La$_{3}$Ag$_{4}$Si$_{4}$ (No. 71)
functional: DFT (r2SCAN)
ΔH$_{f}$: -0.55 eV per atom